Within r²SCAN+rVV10, Ga2TeS2 [Cc] is found to have a computed least direct gap with spin-orbit coupling of 1.87 eV.

NaTl2F7 [R-3m] was studied in r²SCAN, where its electron density of states mass equals 0.49 m_e, its effective density of conduction states at 300 K equals 8.6e+18 per cm³, its distance to the next conduction band equals 1.67 eV, its hole mass equals 6.7 m_e, its hole density of states mass equals 22 m_e and its effective density of valence states at 300 K equals 2.6e+21 per cm³.

MgCoGa [Imma] was studied in r²SCAN, where its permittivity at 633 nm (ε1) equals -5.2 and its permittivity at 633 nm (ε2) equals 21.

Within r²SCAN, full-Heusler Ru2TaGa is found to have a colour CIELAB (L*) of 77, a colour CIELAB (a*) of -1, a colour CIELAB (b*) of 0.00 and a colour CIELAB (C*) of 1.

Within r²SCAN, BaZn3Al2 [Cmcm] is found to have a unscreened plasma energy of free electrons of 3.56 eV, a least unscreened plasma energy over polarisations of 3.17 eV, a lowest plasmon of 11.10 eV, a plasmonic quality −ε1/ε2 at 633 nm of 0.23, a sunlight absorbed by an opaque piece of 34 % and a daylight through a 10 nm film of 14 %.

Within r²SCAN, Sr2RuGa3 [P63/mmc] is found to have a resistivity times mean free path along worst axis of 21.5 ×10⁻¹⁶ Ω m².

Within HSE06, Ca3Pm2UAs6 [C2/m] (remark: 4f levels left out) is found to have a computed band gap of 1.13 eV.

Within r²SCAN, Ca3Mg2Cu2P4 [P-3m1] is found to have a bulk modulus of 71 GPa.

Within r²SCAN, CaSbF5 [Pbcm] is found to have a distance to the next valence band of 0.00 eV.

Ca2Ni6P3 [P-62m] was studied in r²SCAN, where its wavelength (dip in reflectance) equals 550 nm and its reflectance (dip in reflectance) equals 56 %.

Within r²SCAN+U, Li4FeGeO6 [C2] is found to have a Curie Weiss temperature of 1.8 K.

Within r²SCAN, Zr3TiIn [Cmcm] is found to have an elastic constant (C11) of 132 GPa, an elastic constant (C12) of 70.3 GPa, an elastic constant (C13) of 100 GPa, an elastic constant (C22) of 150 GPa, an elastic constant (C23) of 66.5 GPa and an elastic constant (C33) of 138 GPa.

PdAu2Zn3 [P4/mmm] was studied in r²SCAN, where its plasma frequency equals 8.35 eV, its rms Fermi velocity equals 12.2 ×10⁵ m/s, its resistivity times mean free path equals 8.81 ×10⁻¹⁶ Ω m², its lowest plasma frequency equals 7.69 eV, its highest plasma frequency equals 8.66 eV and its resistivity times mean free path along best axis equals 8.12 ×10⁻¹⁶ Ω m².

Within r²SCAN+rVV10, Rb2HgPdCl6 [I4/mmm] is found to have a formation energy of -1.42 eV per atom.

K2B4O5(OH)4·H2O [P-1] was studied in r²SCAN, where its hole mass (at 7° from [011]) equals 24 m_e and its hole mass (at 20° from a) equals 36 m_e.

Within r²SCAN, K6PbF8 [R-3] is found to have an electron density of states mass of 2.5 m_e, an effective density of conduction states at 300 K of 1e+20 per cm³, a distance to the next conduction band of 0.51 eV, a hole mass of 34 m_e, a hole density of states mass of 27 m_e and an effective density of valence states at 300 K of 3.5e+21 per cm³.

The Mössbauer hyperfine parameters of 193Ir in ZrNiIrAl [F-43m] was studied in r²SCAN, where its isomer shift against Ir metal (Ir) equals 1.27 mm/s.

Within r²SCAN, V4PdPt5 [P4/mmm] is found to have a plasma frequency of 4.26 eV, a rms Fermi velocity of 3.73 ×10⁵ m/s, a resistivity times mean free path of 11.2 ×10⁻¹⁶ Ω m², a lowest plasma frequency of 2.47 eV, a highest plasma frequency of 4.91 eV and a resistivity times mean free path along best axis of 8.62 ×10⁻¹⁶ Ω m².

Cs2NiMoSe4 [Fddd] was studied in r²SCAN+rVV10, where its energy above hull equals 0.0 meV/atom, its cohesive energy equals 3.86 eV/atom and its density equals 4.90 g/cm³.

Within r²SCAN, Hf3NiC [Cmcm] is found to have a permittivity at 633 nm (ε1) of -4.2 and a permittivity at 633 nm (ε2) of 19.

Co2VSe4 [C2/m] was studied in r²SCAN, where its nearest neighbours (Co–Se) equals 2.38 Å and its nearest neighbours (V–Se) equals 2.54 Å.

Within r²SCAN+rVV10, C4H6FN3Zn [I-42d] is found to have a shear modulus of 10.9 GPa, a Young's modulus of 29.9 GPa, a Poisson ratio of 0.37, a density of 2.09 g/cm³, a hydrostatic bulk modulus of 38.9 GPa and a universal anisotropy index of 5.4.

K3FeO2 [P41212] was studied in r²SCAN, where its electrons per atom (filled shells, K 3p) equals 5.9, its band centre from the valence band top (filled shells, K 3p) equals -14.65 eV, its electrons per atom (filled shells, Fe 3d) equals 6.4, its band centre from the valence band top (filled shells, Fe 3d) equals -2.02 eV, its electrons per atom (filled shells, O 2p) equals 5.2 and its band centre from the valence band top (filled shells, O 2p) equals -3.14 eV.

Y5Ir2Sb [I4/mcm] was studied in r²SCAN, where its permittivity at 633 nm (ε1) equals 3.8 and its permittivity at 633 nm (ε2) equals 15.